Computed values

Co2HfAl (Fm-3m) / r2SCAN meta-GGA / Co 3d partial density of states at the Fermi level per eV per Co atom 0.22 / Hf 5d partial density of states at the Fermi level per eV per Hf atom 0.20 / Al 3p partial density of states at the Fermi level per eV per Al atom 0.17
C$_{32}$H$_{22}$O$_{2}$ (#2) / r²SCAN+rVV10 / electron effective mass m$_{e}$* at 24° to [1−1−1] 1.3 mₑ / effective mass m$_{n}$* for electrons 32° away from the a axis 2.0 mₑ / electron effective mass m$_{e}$* at 25° to [1−11] 9.4 mₑ
Ag$_{5}$SeF$_{4}$ (#87) / r2SCAN meta-GGA / elastic constant C$_{16}$ 8.8 GPa
La$_{3}$Rh$_{7}$Ir$_{2}$ (#166) / r2SCAN meta-GGA / lightness in the CIE L*a*b* color space 83 / colour parameter a* 1 / yellowness (b*) 3 / C* 3
Sr$_{2}$RhPd$_{3}$In$_{4}$ (#115) / r2SCAN meta-GGA / mean Bader effective charge Q$_{B}$ of Sr 1.43 e / mean Bader effective charge Q$_{B}$ of Rh -0.85 e / mean Bader effective charge Q$_{B}$ of Pd -0.97 e / mean Bader effective charge Q$_{B}$ of In 0.22 e
Rb$_{3}$TeS$_{2}$ (#189) / r²SCAN+rVV10 / occupation n_4p per Rb atom 6.0 / occupied Rb 4p band center relative to the valence band maximum -11.14 eV / occupation n_5s per Te atom 1.8 / occupied Te 5s band center relative to the valence band maximum -10.18 eV / occupation n_5p per Te atom 4.8 / occupied Te 5p band center relative to the valence band maximum -1.55 eV
La$_{4}$MnZn (#12) / r2SCAN meta-GGA / largest sphere-integrated spin magnetic moment 4.01 μ_B
Fr$_{5}$NbS$_{4}$Cl$_{2}$ (#38) / r²SCAN+rVV10 / occupation n_4d per Nb atom 3.8 / occupation n_3p per S atom 4.9 / occupied S 3p band center relative to the valence band maximum -1.13 eV / occupation n_3p per Cl atom 5.8 / occupied Cl 3p band center relative to the valence band maximum -1.77 eV
Ba$_{3}$Pd$_{2}$Sb$_{3}$ (#63), 121Sb Mössbauer spectrum / r²SCAN+rVV10 / average Mössbauer isomer shift (IS) referenced to InSb 0.65 mm/s
NbNi$_{5}$Ga$_{4}$ (#123) / r2SCAN meta-GGA / enthalpy of formation -0.34 eV/atom
La$_{4}$AsP$_{2}$S (#74) / r²SCAN+rVV10 / Drude plasma energy ħΩ_p 3.37 eV / √⟨v_F²⟩ 6.83 ×10⁵ m/s / ρλ 29.8 ×10⁻¹⁶ Ω m² / minimum unscreened plasma frequency 3.36 eV / plasma frequency along the direction where it is highest 3.38 eV / figure of merit ρλ along the optimal transport axis 29.3 ×10⁻¹⁶ Ω m²
Zr$_{2}$RuAl$_{3}$ (#194) / r2SCAN meta-GGA / magnetic moment 0.09 μB per atom
V$_{4}$MoAl (#123) / r2SCAN meta-GGA / Drude plasma energy ħΩ_p 3.57 eV / √⟨v_F²⟩ 3.73 ×10⁵ m/s / ρλ 15.5 ×10⁻¹⁶ Ω m² / minimum unscreened plasma frequency 2.14 eV / plasma frequency along the direction where it is highest 4.10 eV / figure of merit ρλ along the optimal transport axis 12.1 ×10⁻¹⁶ Ω m²
MgV5O12 (P1) / r²SCAN+U / conduction-band effective mass 3.60 mₑ
LaCu$_{3}$Ga$_{2}$ (#65) / r2SCAN meta-GGA / Drude plasma energy ħΩ_p 5.28 eV / √⟨v_F²⟩ 6.77 ×10⁵ m/s / ρλ 12.5 ×10⁻¹⁶ Ω m² / minimum unscreened plasma frequency 4.92 eV / plasma frequency along the direction where it is highest 5.90 eV / figure of merit ρλ along the optimal transport axis 10.1 ×10⁻¹⁶ Ω m²
Sc4SiC2Bi (P-6m2) / r2SCAN meta-GGA / closest Sc–C contact distance 2.26 Å / closest Sc–Si contact distance 2.88 Å / closest Sc–Bi contact distance 3.21 Å
BiLaGeO₅ (Pbca) / r²SCAN shifted to the HSE06 gap + SOC / refractive index at 589 nm for light polarized along a 2.08 / refractive index along the b axis at 589 nm 2.06 / n$_{c}$(589 nm) 2.06
LiGaUBr$_{6}$ (#163) / r²SCAN+U / principal component of the electric field gradient at the lithium site 0.015 ×10²¹ V/m² / η of the EFG at Li 0.58 / magnitude of the Li quadrupole coupling constant 0.015 MHz / maximum lithium nuclear quadrupole resonance (NQR) frequency 0.008 MHz / principal component of the electric field gradient at the gallium site -0.64 ×10²¹ V/m² / η of the EFG at Ga 0.35
CsKCl$_{6}$ (#10) / r²SCAN+rVV10 shifted to the HSE06 gap / computed offset of the absorption onset above the band gap 0.10 eV / optical absorption edge at 10 μm⁻¹ (direct transitions only) 3.87 eV / 589 nm absorption coefficient due to k-conserving transitions 0.00 per μm / η$_{max}$ of an ideal 0.5 μm thick solar cell (direct transitions only) 0.4 %
CsLiSiAs$_{2}$ (#67) / r²SCAN+rVV10 / enthalpy of formation -0.53 eV/atom
CrXeF$_{6}$ (#14) / r²SCAN+U+rVV10 / mean-field transition temperature T$_{MF}$ 9.0 K / paramagnetic Curie–Weiss temperature -8.1 K / bandwidth of spin-wave excitations 2.5 meV / maximum spin wave speed c$_{max}$ 1.3 km s⁻¹ / slowest spin-wave velocity v$_{sw}$ 0.13 km s⁻¹
La$_{2}$Pd$_{2}$Ag (#127) / r2SCAN meta-GGA / average atomic basin volume of lanthanum from Bader analysis 22.3 Å³ / average atomic basin volume of palladium from Bader analysis 24.6 Å³ / average atomic basin volume of silver from Bader analysis 27.3 Å³
RbTlPuF$_{6}$ (#163) / r²SCAN+U / magnetic moment 0.44 μB per atom
AgTi4Te8 (F-43m) / r²SCAN+rVV10 / unsigned on-site spin magnetic moment (Ti, w/ SOC) 0.34 μ_B